According to DFT (r2SCAN), PaRbGeO5 in C2/c has a heat of formation of -2.77 eV atom⁻¹.
According to DFT (r2SCAN), Y2Pd4CuSb3 in P-4m2 has a calculated band-gap energy of 0.00 eV.
According to DFT (r2SCAN), LuTl2KF6 in I4/m has an energy above the convex hull of 37 meV atom⁻¹, an E_coh of 4.56 eV atom⁻¹, a calculated density of 6.45 g/cc and a DFT+SOC formation energy of -3.057 eV atom⁻¹.
At the DFT (r2SCAN) level, In7Pt2Sc in I4/mmm shows a CIELAB lightness of 82, a redness (a*) of -1, a color parameter b* of 2 and a C*ab of 2.
According to r2SCAN+rVV10, DyCeTl2Se4 in P2/m (remark: 4f levels left out) has an energy above the convex hull of 5 meV atom⁻¹, a calculated density of 7.18 g/cc and a net moment μ_net not counting the dysprosium 4f electrons of 0.00 μB per formula unit.
At the r2SCAN+U shifted to the HSE06 gap level, NiZnMg2O4 in P2/m shows a refractive index n (λ → ∞) of 1.88, a high-frequency dielectric constant of 3.52, a n(589 nm) of 1.91, a birefringence in the long-wavelength limit of 0.003, an optical birefringence at 589 nm of 0.004 and a νd of 42.
According to r2SCAN+U+rVV10, HgCuRb2Br6 in P21/c has a heat of formation of -1.10 eV atom⁻¹.
At the DFT (r2SCAN) level, the 99Ru Mössbauer spectrum of Bi5Ru2O12 in C2/m shows a chemical isomer shift of Ru relative to ruthenium metal of -0.17 mm/s, a Ru quadrupole coupling constant of -0.10 mm/s, an electric field gradient (EFG) Vzz at ruthenium nuclei of -1.29 ×10²¹ V/m² and an asymmetry parameter η of the Ru EFG tensor of 0.78.
At the DFT (r2SCAN) level, Rh3Ru in P4/mmm shows a reflectance at 450 nm of 77 %, a reflectance at 550 nm of 81 %, a reflectance at 633 nm of 81 % and a reflectance at 650 nm of 81 %.
At the r2SCAN+rVV10 level, LaRaBr4 in C2/c shows a Ra 6d PDOS at EF (states/eV/Ra atom) of 0.014, a La 5d PDOS at EF (states/eV/La atom) of 0.27, a La 4f PDOS at EF (states/eV/La atom) of 0.22 and a Br 4p PDOS at EF (states/eV/Br atom) of 0.003.
At the DFT (r2SCAN) level, Zn2Pd2LaBa in P-3m1 shows an elastic tensor component C11 of 81.0 GPa, an elastic tensor component C12 of 69.0 GPa, an elastic tensor component C13 of 42.3 GPa, an elastic tensor component C33 of 63.4 GPa, an elastic tensor component C44 of 15.4 GPa and an elastic tensor component C14 of 0.0 GPa.
At the DFT (r2SCAN) level, Ga3Ni12Hf in P4/mmm (remark: metallic, and in good metals electrons carry most of the heat) shows a K/μ of 2.15, a longitudinal wave velocity of 5.75 km/s, a transverse speed of sound of 3.08 km/s, an average sound velocity of 3.44 km/s, a TD of 454 K and a minimum lattice thermal conductivity of 1.3 W/(m·K).
According to DFT (r2SCAN), ordered Cd0.2Zn0.8O in I-4m2 has an effective mass of electrons in the (001) plane of 0.16 m0 and an electron effective mass along c of 0.16 m0.
According to DFT (r2SCAN), the 99Ru Mössbauer spectrum of InZrRu2 in P4/mmm has a chemical isomer shift of Ru relative to ruthenium metal of -0.45 mm/s, a Ru quadrupole coupling constant of -0.45 mm/s, an electric field gradient (EFG) Vzz at ruthenium nuclei of -5.87 ×10²¹ V/m² and an asymmetry parameter η of the Ru EFG tensor of 0.05.
According to DFT (r2SCAN), Cu2La2O5 in Ima2 has a heat of formation of -2.33 eV atom⁻¹.
According to r2SCAN+rVV10 shifted to the HSE06 gap, PuLi2RbCl6 in R-3 has a photon energy hν at the 1 per micron onset of direct absorption of 5.98 eV, a calculated E_onset − Eg of 2.34 eV, a photon energy hν at the 10 per micron onset of direct absorption of 6.26 eV, an absorption coefficient at 589 nm from direct transitions of 0.00 per μm and a theoretical maximum power conversion efficiency of a 0.5 μm thick solar cell from direct absorption of 0.0 %.
At the r2SCAN+rVV10 level, SnCa2Na4As4 in Cc shows a first-neighbor distance r(Sn–As) of 2.56 Å, a first-neighbor distance r(Na–As) of 2.84 Å and a first-neighbor distance r(Ca–As) of 2.95 Å.
According to DFT (r2SCAN), SnZnMgF6 in P312 has an elastic tensor component C11 of 123 GPa, an elastic tensor component C12 of 69.4 GPa, an elastic tensor component C13 of 60.5 GPa, an elastic tensor component C33 of 81.3 GPa, an elastic tensor component C44 of 32.5 GPa and an elastic tensor component C15 of -11.8 GPa.
According to r2SCAN+rVV10, PuCsH2Br8 in P-1 has a calculated band-gap energy of 0.85 eV.
According to DFT (r2SCAN), Ir2Ca3Ge3 in Cmcm has a Bader partial charge averaged over Ca sites of 1.38 e, a Bader partial charge averaged over Ir sites of -1.43 e and a Bader partial charge averaged over Ge sites of -0.43 e.
According to r2SCAN+U+rVV10 shifted to the HSE06 gap, MnF5 in Pnma has a calculated E_onset − Eg of 0.01 eV, a photon energy hν at the 10 per micron onset of direct absorption of 2.24 eV, an absorption coefficient at 589 nm from direct transitions of 0.00 per μm and a theoretical maximum power conversion efficiency of a 0.5 μm thick solar cell from direct absorption of 19.0 %.
At the DFT (r2SCAN) level, Pt4B in P4/nmm shows an imaginary dielectric function ε2 (interband only) at 3 eV of 12 and an imaginary dielectric function ε2 (interband only) at 5 eV of 8.4.
At the DFT (r2SCAN) level, Zn2Cu in Cmcm shows a λ_dip (reflectance) of 600 nm and a reflectivity at the dip of 41 %.
According to hybrid DFT (HSE06), TiCrSbO6 in P42nm has a calculated minimum direct energy gap of 3.36 eV and a calculated E_gap with SO coupling of 3.36 eV.